Calculated properties

With HSE06, we obtain for ordered Ge0.25Si0.75O2 (space group C2) a theoretical E_gap of 6.54 eV. With PBE, we obtain for Sc2AlN3 (space group Immm) a theoretical E_gap of 0.50 eV. Calculations on NiRuGdSi2 (space group I-4m2) (+1.5% uniaxial strain parallel to [001]) with LDA (VWN) yield a theoretical E_gap of 0.00 eV. With PBE, we obtain for InGaAl5As7 (space group Cm) (-2% uniaxial strain along [010]) a theoretical E_gap of 0.98 eV.